First-principles data

| Formula | Symmetry | Theory | Result |
|---|---|---|---|
| BeHg4Se3Te2 | Imm2 | DFT-PBEsol | atomic volume 28.4 A^3/atom |
| rhombohedral In4GaPSb4 | #160 | DFT-PBEsol | K0 46 GPa |